DFT results

rev-vdW-DF2 gives BiSb3Se4Te2 [Cm] a calculated smallest direct gap of 0.251 eV.

HISS gives the (11-20) surface of KIBr2 [R-3m] (7.9 Å film) a calculated smallest direct gap of 3.433 eV.

vdW-DF-C09 gives distrontium diphosphate [C2/m] a calculated smallest direct gap of 5.162 eV.

HSE06 gives the CaPZn (001) surface [C2/m] (12.5 Å thick) a calculated smallest direct gap of 1.476 eV.

r²SCAN+D3(BJ)-ATM predicts that the Al3As2InSb2 (11-20) surface [R3m] (4.3 Å thick) has a calculated smallest direct gap of 2.043 eV.

HSE06@PBE predicts that ordered Sb2Se1.5Te1.5 [Cm] (remark: doubtful: a single step from semilocal orbitals may not be sound here) has a calculated smallest direct gap of 0.197 eV.

r²SCAN gives the (100) surface of Ag2CuPS4 [I-4] (8.3 Å film) a calculated smallest direct gap of 1.783 eV.

HSEsol+SOC predicts that Ag2GeTe3 [Cc] has a calculated smallest direct gap of 0.161 eV.

PBEsol+D3(BJ) gives the (100) surface of Al2PAs [Pmn21] (7.9 Å film) a calculated smallest direct gap of 1.812 eV.

HSE06 gives the (100) surface of Sr2TiO3F2 [P4/nmm] (7.5 Å film) a calculated smallest direct gap of 5.061 eV.

As measured, bulk CdLi2S4Si (orthorhombic, Pmn21) has a band gap of 3.76 eV. HISS gives the CdLi2S4Si (100) surface [I-4] (8.4 Å thick) a calculated smallest direct gap of 4.184 eV.

HSE06 predicts that strontium selenate [I4_1/a] has a calculated smallest direct gap of 5.973 eV.

PBEsol gives the (001) surface of MoGe2O6 [C2/c] (5.3 Å film) a calculated smallest direct gap of 1.919 eV.

HISS gives the rubidium hexafluorobismuthate (11-20) surface [R-3] (11.7 Å thick) a calculated smallest direct gap of 6.304 eV.

HSE12 gives the Cd3S4Se2Zn3 (100) surface [C2] (6.0 Å thick) a calculated smallest direct gap of 3.293 eV.

r²SCAN+rVV10 gives the perovskite calcium metaplumbate (100) surface (8.9 Å thick) a calculated smallest direct gap of 1.012 eV.